Within HSE06 on r²SCAN geometries, an O atom (neighbours Zn at 1.91 Å (which has 4 O), Zn at 1.93 Å (4 O), Zn at 1.97 Å (4 O), In at 2.27 Å (6 O); 3.56 Å from the defect) at an O vacancy holding one H (charge +1; as H on metal; the missing O was bonded to 1 In and 3 Zn; nearest metals In at 1.8 Å, Zn at 2.1 Å, Zn at 2.2 Å, Zn at 2.2 Å and In at 3.3 Å) in amorphous indium zinc oxide with an atomic In:Zn ratio of 1:3 (remark: such values missed their lab check; a learned potential made the glass) is found to have a quadrupole coupling C_Q of ¹⁷O of 2.34 MHz and a field-gradient asymmetry η of 0.76. An O atom (bonded to 2 Ga and 1 Zn; 3.15 Å from the defect) at an O vacancy (charge +2; the missing O was bonded to 3 Ga; nearest metals Ga at 1.8 Å, Ga at 1.8 Å, Ga at 2.3 Å, Zn at 3.3 Å and Zn at 3.4 Å) in amorphous gallium zinc oxide with an atomic Ga:Zn ratio of 1:1 was studied in LAK on r²SCAN geometries (remark: such values missed their lab check; a learned potential made the glass; includes a lasting rearrangement of the glass; the sign means little, as η is near 1), where its quadrupole coupling C_Q of ¹⁷O equals 5.07 MHz. An O atom (neighbours In at 2.12 Å (which has 5 O), In at 2.13 Å (5 O), In at 2.42 Å (5 O), In at 2.49 Å (6 O); 2.44 Å from the defect) at an O vacancy (charge +2; the missing O was bonded to 4 In; nearest metals In at 2.4 Å, In at 2.4 Å, In at 2.7 Å, In at 2.9 Å and Zn at 3.6 Å) in amorphous indium zinc oxide with an atomic In:Zn ratio of 2:1 was studied in LAK on r²SCAN geometries (remark: such values missed their lab check; a learned potential made the glass), where its quadrupole coupling C_Q of ¹⁷O equals 4.23 MHz and its field-gradient asymmetry η equals 0.29. An O atom (bonded to 3 In; 3.80 Å from the defect) at an O vacancy (charge +2; the missing O was bonded to 4 In; nearest metals In at 2.2 Å, In at 2.6 Å, In at 2.7 Å, In at 2.8 Å and In at 3.6 Å) in amorphous In2O3 was studied in HSE06 on r²SCAN geometries (remark: such values missed their lab check; a learned potential made the glass; includes a lasting rearrangement of the glass; the sign means little, as η is near 1), where its quadrupole coupling C_Q of ¹⁷O equals 4.41 MHz. An O atom (bonded to 3 In; 3.27 Å from the defect) at interstitial H (charge +1; as a hydroxyl; nearest metals Zn at 2.5 Å, In at 2.6 Å, In at 2.6 Å, In at 3.0 Å and Zn at 3.2 Å) in amorphous indium zinc oxide with an atomic In:Zn ratio of 5:1 was studied in r2SCAN (remark: such values missed their lab check; a learned potential made the glass), where its quadrupole coupling C_Q of ¹⁷O equals 4.13 MHz and its field-gradient asymmetry η equals 0.41. An O atom (bonded to 1 In, 1 Ga and 1 Zn; 3.72 Å from the defect) at interstitial H (charge -1; as H on metal; nearest metals Ga at 1.7 Å, In at 2.1 Å, Zn at 3.5 Å, Ga at 3.6 Å and Ga at 3.8 Å) in amorphous oxide with a metal composition of In:Ga:Zn = 1:2:1 was studied in LAK on r²SCAN geometries (remark: such values missed their lab check; a learned potential made the glass; usually not the lowest form at this charge; includes a lasting rearrangement of the glass), where its quadrupole coupling C_Q of ¹⁷O equals 3.52 MHz. An O atom (bonded to 4 In; 3.55 Å from the defect) at an O vacancy holding two H (charge +2; as one H on metal and a hydroxyl; the missing O was bonded to 1 In, 1 Ga and 1 Zn; nearest metals Zn at 1.9 Å, Ga at 1.9 Å, In at 2.3 Å, Ga at 3.3 Å and In at 3.7 Å) in amorphous oxide with a metal composition of In:Ga:Zn = 3:2:1 was studied in r2SCAN (remark: such values missed their lab check; a learned potential made the glass), where its quadrupole coupling C_Q of ¹⁷O equals 4.00 MHz and its field-gradient asymmetry η equals 0.22. An O atom (bonded to 3 In and 1 Zn; 3.41 Å from the defect) at interstitial H (charge -1; as H on metal; nearest metals In at 1.8 Å, In at 1.9 Å, In at 2.8 Å, Ga at 3.1 Å and In at 3.5 Å) in amorphous oxide with a metal composition of In:Ga:Zn = 5:1:6 was studied in LAK on r²SCAN geometries (remark: such values missed their lab check; a learned potential made the glass; usually not the lowest form at this charge; includes a lasting rearrangement of the glass), where its quadrupole coupling C_Q of ¹⁷O equals -1.99 MHz. Within r2SCAN, an O atom (bonded to 2 Ga and 1 Zn; 3.55 Å from the defect) at interstitial H (charge +1; as a hydroxyl; nearest metals Ga at 2.4 Å, Zn at 2.6 Å, Ga at 2.7 Å, Ga at 2.9 Å and Zn at 3.0 Å) in amorphous oxide with a metal composition of In:Ga:Zn = 1:3:2 (remark: such values missed their lab check; a learned potential made the glass) is found to have a quadrupole coupling C_Q of ¹⁷O of 5.65 MHz and a field-gradient asymmetry η of 0.33. Within HSE06 on r²SCAN geometries, an O atom (bonded to 1 In and 2 Ga at 1.82 to 2.09 Å) in amorphous indium gallium oxide with an atomic In:Ga ratio of 1:5 (defect-free, melt-quenched sample 6) (remark: such values missed their lab check; a learned potential made the glass) is found to have a quadrupole coupling C_Q of ¹⁷O of 6.21 MHz. An O atom (bonded to 1 In, 1 Ga and 2 Zn; 3.01 Å from the defect) at an O vacancy with one H 4.0 Å away (charge -1; as H on metal; the missing O was bonded to 2 In and 2 Zn; the metals nearest to the vacant site are In at 1.3 Å, In at 1.7 Å, In at 2.8 Å, Zn at 3.8 Å and Ga at 3.8 Å) in amorphous oxide with a metal composition of In:Ga:Zn = 3:1:2 was studied in LAK on r²SCAN geometries (remark: such values missed their lab check; a learned potential made the glass; metals trap two of the electrons, and in HSE06 such forms are almost never as stable as charge +1), where its quadrupole coupling C_Q of ¹⁷O equals -2.54 MHz. Within LAK on r²SCAN geometries, an O atom (bonded to 2 Ga and 1 Zn; 3.20 Å from the defect) at interstitial H (charge +1; as a hydroxyl; nearest metals Zn at 2.4 Å, In at 2.7 Å, In at 2.8 Å, Zn at 2.9 Å and Ga at 3.2 Å) in amorphous oxide with a metal composition of In:Ga:Zn = 1:4:1 (remark: such values missed their lab check; a learned potential made the glass) is found to have a quadrupole coupling C_Q of ¹⁷O of 4.34 MHz. Within LAK on r²SCAN geometries, an O atom (bonded to 3 In; 2.44 Å from the defect) at an O vacancy (charge +2; the missing O was bonded to 2 In and 1 Ga; nearest metals Ga at 1.9 Å, In at 2.5 Å, In at 2.8 Å, In at 3.2 Å and In at 3.6 Å) in amorphous In-Ga oxide (In:Ga = 2:1) (remark: such values missed their lab check; a learned potential made the glass; includes a lasting rearrangement of the glass) is found to have a quadrupole coupling C_Q of ¹⁷O of 2.84 MHz. Within HSE06 on r²SCAN geometries, an O atom (bonded to 2 In and 1 Ga at 1.82 to 2.15 Å) in amorphous indium gallium oxide with an atomic In:Ga ratio of 3:1 (defect-free, melt-quenched sample 7) (remark: such values missed their lab check; a learned potential made the glass; the sign means little, as η is near 1) is found to have a quadrupole coupling C_Q of ¹⁷O of 3.72 MHz. An O atom (bonded to 4 In and 1 Ga at 2.09 to 2.54 Å) in amorphous oxide with a metal composition of In:Ga:Zn = 4:1:1 (defect-free, melt-quenched sample 5) was studied in r2SCAN (remark: such values missed their lab check; a learned potential made the glass), where its quadrupole coupling C_Q of ¹⁷O equals -2.07 MHz and its field-gradient asymmetry η equals 0.34. An O atom (bonded to 1 In, 1 Ga and 1 Zn; 3.37 Å from the defect) at an O vacancy holding one H (charge -1; as H on metal; the missing O was bonded to 1 In, 1 Ga and 1 Zn; nearest metals Ga at 1.5 Å, Zn at 1.7 Å, In at 2.3 Å, Zn at 3.0 Å and Zn at 3.3 Å) in amorphous InGaZnO4 of low density (5.24 g/cm³) was studied in LAK on r²SCAN geometries (remark: such values missed their lab check; a learned potential made the glass; it may ionize in a larger cell; metals trap two of the electrons, and in HSE06 such forms are almost never as stable as charge +1), where its quadrupole coupling C_Q of ¹⁷O equals 4.40 MHz. Within HSE06 on r²SCAN geometries, an O atom (bonded to 1 In and 3 Ga at 1.86 to 2.32 Å) in amorphous indium gallium oxide with an atomic In:Ga ratio of 1:2 (defect-free, melt-quenched sample 6) (remark: such values missed their lab check; a learned potential made the glass) is found to have a quadrupole coupling C_Q of ¹⁷O of -4.57 MHz. An O atom (bonded to 4 Zn; 3.45 Å from the defect) at interstitial H (charge -1; as H on metal; nearest metals Ga at 1.6 Å, Zn at 2.9 Å, Zn at 3.1 Å, Ga at 3.2 Å and Zn at 3.4 Å) in amorphous gallium zinc oxide with an atomic Ga:Zn ratio of 1:2 was studied in r2SCAN (remark: such values missed their lab check; a learned potential made the glass; usually not the lowest form at this charge), where its quadrupole coupling C_Q of ¹⁷O equals -1.46 MHz and its field-gradient asymmetry η equals 0.69. An O atom (bonded to 1 In and 3 Zn; 3.36 Å from the defect) at interstitial H (charge -1; as a hydroxyl; nearest metals Zn at 2.4 Å, Zn at 2.5 Å, In at 2.7 Å, In at 2.9 Å and In at 3.0 Å) in amorphous In-Ga-Zn oxide (In:Ga:Zn = 2:1:2) was studied in LAK on r²SCAN geometries (remark: such values missed their lab check; a learned potential made the glass; it may ionize in a larger cell; metals trap two of the electrons, and in HSE06 such forms are almost never as stable as charge +1; includes a lasting rearrangement of the glass), where its quadrupole coupling C_Q of ¹⁷O equals -2.75 MHz. An O atom (bonded to 2 In and 1 Zn at 1.89 to 2.13 Å) in amorphous oxide with a metal composition of In:Ga:Zn = 3:1:1 (defect-free, melt-quenched sample 6) was studied in r2SCAN (remark: such values missed their lab check; a learned potential made the glass), where its quadrupole coupling C_Q of ¹⁷O equals 4.85 MHz and its field-gradient asymmetry η equals 0.42. Within HSE06 on r²SCAN geometries, an O atom (bonded to 3 Ga; 2.76 Å from the defect) (the higher in coupling of 2 such) at an O vacancy holding one H (charge -1; as H on metal; the missing O was bonded to 3 Ga; nearest metals Ga at 1.6 Å, Ga at 2.1 Å, Ga at 2.2 Å, Zn at 3.2 Å and Ga at 3.6 Å) in amorphous gallium zinc oxide with an atomic Ga:Zn ratio of 5:1 (remark: such values missed their lab check; a learned potential made the glass; metals trap two of the electrons) is found to have a quadrupole coupling C_Q of ¹⁷O of 6.15 MHz. An O atom (of a hydroxyl; neighbours Zn at 2.01 Å (which has 4 O), Zn at 2.04 Å (4 O), Zn at 2.24 Å (5 O); H at 0.987 Å; 0.99 Å from the defect) at interstitial H (charge -1; as a hydroxyl; nearest metals Zn at 2.3 Å, Zn at 2.3 Å, Ga at 2.4 Å, Zn at 2.4 Å and Zn at 2.6 Å) in amorphous Ga-Zn oxide (Ga:Zn = 1:5) was studied in r2SCAN (remark: such values missed their lab check; a learned potential made the glass; it may ionize in a larger cell; metals trap two of the electrons, and in HSE06 such forms are almost never as stable as charge +1), where its quadrupole coupling C_Q of ¹⁷O equals -4.49 MHz and its field-gradient asymmetry η equals 0.85. An O atom (bonded to 2 Ga and 2 Zn; 3.64 Å from the defect) at an O vacancy (charge 0; the missing O was bonded to 2 Ga and 1 Zn; nearest metals Zn at 1.6 Å, Ga at 1.7 Å, Ga at 2.4 Å, Ga at 3.1 Å and Ga at 3.2 Å) in amorphous gallium zinc oxide with an atomic Ga:Zn ratio of 2:1 was studied in HSE06 on r²SCAN geometries (remark: such values missed their lab check; a learned potential made the glass), where its quadrupole coupling C_Q of ¹⁷O equals 1.84 MHz. Within HSE06 on r²SCAN geometries, an O atom (bonded to 2 In and 1 Ga at 1.82 to 2.10 Å) in amorphous indium gallium oxide with an atomic In:Ga ratio of 1:1 (defect-free, melt-quenched sample 6) (remark: such values missed their lab check; a learned potential made the glass) is found to have a quadrupole coupling C_Q of ¹⁷O of 5.22 MHz. Within r2SCAN, an O atom (bonded to 2 In and 1 Ga; 3.46 Å from the defect) at interstitial H (charge +1; as a hydroxyl; nearest metals Zn at 2.5 Å, Ga at 2.6 Å, In at 2.6 Å, In at 2.7 Å and In at 2.7 Å) in amorphous oxide with a metal composition of In:Ga:Zn = 2:3:1 (remark: such values missed their lab check; a learned potential made the glass) is found to have a quadrupole coupling C_Q of ¹⁷O of 6.41 MHz and a field-gradient asymmetry η of 0.11. Within r2SCAN, an O atom (bonded to 3 In and 1 Zn at 1.99 to 2.40 Å) in amorphous indium zinc oxide with an atomic In:Zn ratio of 1:2 (defect-free, melt-quenched sample 5) (remark: such values missed their lab check; a learned potential made the glass) is found to have a quadrupole coupling C_Q of ¹⁷O of -1.92 MHz and a field-gradient asymmetry η of 0.45. An O atom (bonded to 4 In; 3.23 Å from the defect) at an O vacancy holding two H (charge 0; as two H on metals; the missing O was bonded to 3 In and 1 Ga; nearest metals Ga at 1.8 Å, In at 2.3 Å, In at 2.4 Å, In at 2.5 Å and In at 3.6 Å) in amorphous oxide with a metal composition of In:Ga:Zn = 10:1:1 was studied in HSE06 on r²SCAN geometries (remark: such values missed their lab check; a learned potential made the glass; includes a lasting rearrangement of the glass), where its quadrupole coupling C_Q of ¹⁷O equals -0.94 MHz. An O atom (bonded to 3 Ga; 1.76 Å from the defect) at an O vacancy (charge +2; the missing O was bonded to 3 Ga; nearest metals Ga at 1.8 Å, Ga at 2.5 Å, Ga at 2.5 Å, Ga at 2.5 Å and Ga at 3.1 Å) in amorphous Ga2O3 was studied in LAK on r²SCAN geometries (remark: such values missed their lab check; a learned potential made the glass; includes a lasting rearrangement of the glass), where its quadrupole coupling C_Q of ¹⁷O equals 5.82 MHz. An O atom (bonded to 3 In at 2.08 to 2.11 Å) in amorphous oxide with a metal composition of In:Ga:Zn = 1:1:4 (defect-free, melt-quenched sample 5) was studied in r2SCAN (remark: such values missed their lab check; a learned potential made the glass), where its quadrupole coupling C_Q of ¹⁷O equals 3.88 MHz and its field-gradient asymmetry η equals 0.43.